zinc-blende InAs in F-43m, (110) surface
functional: r2SCAN
r2SCAN molecular adsorption energy of CH4: -0.10 eV

Mn3GaVSe8 in R3m, No. 160, (01-12) facet
functional: r2SCAN
r2SCAN molecular adsorption energy of CH4: -0.06 eV